Calculated properties

DFT (LDA) gives Ge2SO3 (P21) an average electron effective mass of 0.42 m₀.
HSE12s predicts that Co₆ZnGaSi₄ (P6/mmm) (remark: doubtful) has a mean atomic volume of 14.9 Å³ per atom.
DFT-HSE06 gives Ba₂HfS₂Se₂ (I4/mmm) (+2.4% biaxial strain in the (001) plane) (remark: without LO-TO splitting) a highest Γ-point phonon frequency of 295 1/cm.
DFT-PBEsol gives Ti4Cr (I4/m) a near-Fermi-level density of states (DOS, window half-width ≈ 0.2 eV) of 1.410 states/eV per atom, a polycrystalline shear modulus in the Voigt-Reuss-Hill approximation of 39.97 GPa, a Hill-averaged Young's modulus of 108.4 GPa, a c11 of 172.1 GPa, a c12 of 104.2 GPa and a c13 of 87.04 GPa.
r2SCAN+D3(BJ) predicts that Janus SnSSe (P3m1) (+2% uniaxial strain along [11-20]) has a cell length a of 3.748 angstrom, a c lattice constant of 6.046 angstrom, a density of 5.125 g cm⁻³, an average nearest-neighbor distance of 2.614 angstrom, a minimum first-shell distance around Sn of 2.584 angstrom and a longest center-to-vertex distance in the Sn coordination polyhedron of 2.699 angstrom.
DFT-r2SCAN predicts that HfRh2Fe (P4/mmm) (remark: not the ground state; without LO-TO splitting) has a highest Γ-point phonon frequency of 225 1/cm.
vdW-DF-C09 gives SrZn₂P₂ (P3̄m1) (at 6 GPa) a harmonic average of the effective mass of holes over crystal directions of 0.209 m₀.
HLE17 predicts that NaBeAs (P-6m2) (remark: doubtful) has an average electron effective mass of 0.43 m₀.
PBE0-1/3 predicts that NiZrF₆ (Fm3̄m) (-0.75% biaxial strain in the (001) plane) has a min. optical phonon freq. at Γ (imag. as negative) of -47.86 1/cm.
SCAN+rVV10 gives YHI₂ (P6₃/mmc) an average electron effective mass of 0.76 m₀.
DFT-r2SCAN predicts that ordered Ga₀.₂₅Al₀.₇₅As₀.₂₅Sb₀.₇₅ (R3m) has a harmonic average of the effective mass of holes over crystal directions of 0.166 m₀.
WC predicts that ordered Cd₀.₅Hg₀.₅Se₀.₇₅S₀.₂₅ (C2) has a calculated band gap E_g of 0.00 eV.
DFT-PBEsol gives YIn4As5 (I-4m2) a near-Fermi-level density of states (DOS, window half-width ≈ 0.2 eV) of 0.044 states/eV per atom, a c11 of 88.09 GPa, a c12 of 28.64 GPa, a c13 of 44.90 GPa, a c33 of 76.37 GPa and a c44 of -4.95 GPa.
r2SCANh predicts that Ag2HgSnS2TeSe (P1) (remark: doubtful: it includes the strain energy of another functional's geometry) has an Ag₂HgSnS₂Se₂–Ag₂HgSnS₂Te₂ mixing energy (C2 endmembers as reference) of 2.209 meV/atom.
PET-OMAD-S (machine-learned potential) predicts that YSc₂GaN₄ (Pmm2) has a polycrystalline shear modulus in the Voigt-Reuss-Hill approximation of 39.13 GPa, a Hill-averaged Young's modulus of 107.0 GPa, a Poisson's ratio from the Hill-averaged bulk and shear moduli of 0.367, a v_L (polycrystal) of 6.470 km s⁻¹, a transverse elastic wave velocity in the polycrystal of 2.967 km s⁻¹ and a Debye temperature from elastic constants of 410.8 K.
DFT-HSE06 predicts that LaScCS (R3m) has a calculated min. direct gap of 1.095 eV and a harmonic average of the effective mass of holes over crystal directions of 0.439 m₀.